Simulation summary

formula  symmetry  case  theory  result
BiAl(BO3)2  C2  at 300 K  DFT-r2SCAN  lattice thermal conductivity 3.5 W/(m K); phonon thermal conductivity of the isotopically pure crystal 3.5 W/(m K); lattice contribution to the thermal conductivity with 100 nm grains 2.5 W/(m K); phononic thermal diffusivity 1.8 mm²/s; mode-heat-capacity-weighted average anharmonic linewidth as a percentage of frequency 2.5
WMn2Pt9  P4/mmm, no. 123  -  r²SCAN+SOC  Mn orbital magnetic moment (spin quantization axis along c) 0.026 μ_B; Mn orbital magnetic moment (spin quantization axis along [110]) 0.029 μ_B